Computed values

crystal & system & functional & remark & result \\
\hline
In-Ga-Zn oxide (amorphous, 2:3:1 metal atomic ratio) & O atom (bonded to 2 In and 2 Ga; 2.44 Å from the defect) at an O vacancy holding one H (charge +1; as H on metal; the missing O was bonded to 2 In and 2 Ga; nearest metals Ga at 1.9 Å, Ga at 2.4 Å, In at 2.4 Å, In at 2.8 Å and In at 3.4 Å) & r2SCAN & not checked against measurements; a learned potential made the glass; without the cell's charged background, about 0.2 eV higher per unit of positive charge; with the core hole its sign may differ & initial-state contribution to the O 1s binding energy shift from the average over O atoms in the defect-free film 0.64 eV; initial-state O 1s core-level binding energy shift relative to the same atom in the defect-free structure 0.18 eV \\
GaN & Li–F defect pair (Li_Ga–F_i), N↑ − N↓ equivalent to 0 μB at q = -1 and 1 μB at q = -2 & DD-r²SCAN & a lower electronic state was found; from an extrapolated curve; such values missed their lab check & Franck–Condon relaxation energy in charge state -2 after a vertical transition from charge state -1 4.36 eV \\
SiF3-N(SiH3)2 + H3PO4 reaction in water (Si–N bond breaking, silicon nitride cluster model) & etchant 1 mol dm⁻³, 1 additional explicit solvent water, associative mechanism & ωB97M-V/C-PCM//B3LYP-D4 & this method missed its lab check & Gibbs free energy of association of the separated reactants into the reactant complex at 25 °C 30.0 kJ mol⁻¹; ΔG of TS1 for Si-O bond formation at 25 °C with respect to the separate reactants 31.3 kJ mol⁻¹; free energy of intermediate 1 (adduct) at 25 °C with respect to the separated reactants 18.8 kJ mol⁻¹; ΔG of TS2 vs. separated reactants (H transfer, 25 °C) 47.1 kJ mol⁻¹; ΔG(separated reactants → adduct Int2) at 25 °C 21.0 kJ mol⁻¹; free energy at 25 °C of the third activated complex (cleavage of the Si-N bond) with the separated reactants taken as zero 34.8 kJ mol⁻¹ \\
ZrO2(-111) (monoclinic, hydroxylated, bridging OH at 4.5 nm⁻²) & F atom (bonded to Cl) of intact adsorbed ClF3, adsorbed at a surface density of 0.75 × 10¹⁴ per cm² & r²SCAN on r²SCAN+rVV10 geometries & at best metastable, as a reacted form is lower & Bader effective charge of fluorine in the ground state -0.47 e \\
peracetic acid (PAA) oxidation of the Si–Si bond of the Si model cluster Si(OH)3–SiH(SiH3)2 in aqueous solution & stepwise oxidative pathway, 1 M etchant, 3 added explicit waters & r²SCAN-D4/SMD//B3LYP-D4 & this method missed its lab check; in ωB97M-V/SMD it lies below a neighboring minimum, so is no barrier from that side & ΔG of TS2 vs. separated reactants (H transfer, 25 °C) 34.5 kJ mol⁻¹ \\
the reactant complex of the gas-phase abstraction NbF5 + GeH3 → NbF4 + GeH3F & doublet & PW6B95-D3(BJ)//ωB97X-D3(BJ) & not checked against measurements & H − H(separated reactants) at 298 K -20.0 kJ mol⁻¹ \\
an O vacancy in amorphous Ga-Zn oxide (Ga:Zn = 1:1) & - & HSE06 & a learned potential made the glass; not checked against measurements & site-to-site spread (SD) of the lowest single-jump vacancy barrier, q = +2 0.43 eV \\
the reaction SiH4* → SiH3* + H* on Si-terminated NbSi2(10-12) precovered with 13.7 Si per nm² & 1.53 nm² cell & r²SCAN+rVV10//rev-vdW-DF2 & not checked against measurements; the layer has a lower arrangement that the search missed & ΔE of reaction with adsorbates at infinite separation -1.04 eV \\
InP & Pd at an interstitial site, in the lowest-energy configuration along its migration path & r2SCAN & this method missed its lab check & minimum principal component of the elastic dipole tensor for q = 0 (positive = expansive) 4.1 eV; second-largest principal component of the elastic dipole tensor for charge state 0 (positive if the defect expands the lattice) 4.1 eV; highest principal component of the elastic dipole tensor, P_max (charge state 0, positive for expansion of the host) 4.4 eV \\
Zn on Al's site near the interface of amorphous Al2O3 on amorphous In3GaZn2O8 & 1.3 Å into the amorphous Al2O3 from interface 1, at a site bonded to 4 O, Fermi level at the VBM of amorphous In3GaZn2O8, against hcp Zn and fcc Al & HISS & one site in one model; a hybrid's energy for a metal is a doubtful reference; not checked against measurements & E_form(q = 0) 6.47 eV; E_form(q = -1) 7.76 eV \\
gaseous Pt(CO)2 & name: dicarbonylplatinum & binary-encounter-Bethe (BEB) theory on G0W0 levels//ωB97X-D3(BJ) & not checked against measurements & electron-impact TICS at 70 eV 13.3 Å²; electron-impact TICS at 100 eV 13.2 Å²; electron-impact TICS at 200 eV 10.9 Å²; electron-impact TICS at 500 eV 6.64 Å²; electron-impact TICS at 1000 eV 4.09 Å² \\
pristine β-Si3N4(0001) & surface Si atom (bonded to 3 N, and to C of the adsorbate; 0.3 Å below the adsorbate-free surface's top heavy atom) beside reacted hexafluoroacetylacetone (enol) (split into C5HF6O2 (on N and Si) and H (on N)), adsorbed at a surface density of 0.67 × 10¹⁴ per cm² & r²SCAN+rVV10 & the surface is metastable, as it has a lower form; other products may be lower & shortest Si–N bond length 1.72 Å; max. Si-N bond distance 1.78 Å; Si–C(ads) bond length 1.90 Å \\